{"formula": "Mo₂ReS₅Te", "sg": "Cm, No. 8", "case": "two-dimensional structure, 1 monolayer", "xc": "rVV10", "E_f [eV per atom]": -0.6}
{"formula": "Ti₄AuC₂As", "sg": "P-6m2, No. 187", "xc": "PBEsol", "E_f [eV per atom]": -0.8}
{"formula": "RhAg8", "sg": "I4/mmm", "xc": "N12", "remark": "doubtful: it includes the strain energy of another functional's geometry", "E_f [eV per atom]": 0.1}
{"formula": "Co₂PdAu₅Ni₆", "sg": "C2, No. 5", "xc": "HSE06", "remark": "doubtful: it includes the strain energy of another functional's geometry", "E_f [eV per atom]": -0.1}
{"formula": "Fe₆GeGa", "sg": "P-6m2, No. 187", "xc": "optB88-vdW", "remark": "doubtful: it includes the strain energy of another functional's geometry", "E_f [eV per atom]": -0.1}
{"formula": "CuAg₃Zn₂Ge₂Se₈", "sg": "C2, No. 5", "xc": "r2SCAN", "E_f [eV per atom]": -0.4}
{"formula": "C14 CeOs₂", "sg": "P6₃/mmc, No. 194", "xc": "PBEsol", "E_f [eV per atom]": -0.2}
{"formula": "Mg₂SeI₂", "sg": "R-3m, No. 166", "xc": "rMS-RPBEl", "remark": "doubtful: it includes the strain energy of another functional's geometry", "E_f [eV per atom]": -1.1}
{"formula": "Fe₅PtPdNi₃", "sg": "P4mm, No. 99", "xc": "r2SCAN", "remark": "doubtful: it includes the strain energy of another functional's geometry", "E_f [eV per atom]": -0.1}
{"formula": "Nb₂WB₆", "sg": "R-3m, No. 166", "xc": "LDA", "remark": "doubtful: it includes the strain energy of another functional's geometry", "E_f [eV per atom]": -0.6}
{"formula": "SnTe", "sg": "P6₃/mmc, No. 194", "xc": "PBEsol", "E_f [eV per atom]": -0.2, "experiment": "SnTe (Fm-3m): formation enthalpy -60.7 kJ/mol (298 K)"}
{"formula": "La₂PtAs", "sg": "Cmcm, No. 63", "xc": "SevenNet-l3i5 (machine-learned potential)", "E_f [eV per atom]": -1.4}
{"formula": "Pb4SnSSe4", "sg": "C2/m", "xc": "MACE-MPA-0 (machine-learned potential)", "E_f [eV per atom]": -0.5}
{"formula": "Ag4Cu3Pd3", "sg": "Cmmm", "xc": "SevenNet-0 (machine-learned potential)", "E_f [eV per atom]": 0.0}
{"formula": "LiAlS₂", "sg": "I-42d, No. 122", "xc": "r2SCAN", "E_f [eV per atom]": -1.5}
{"formula": "Ta2NbMo5", "sg": "I4/mmm", "xc": "r2SCAN+SOC", "remark": "doubtful: it includes the strain energy of another functional's geometry", "E_f [eV per atom]": -0.2}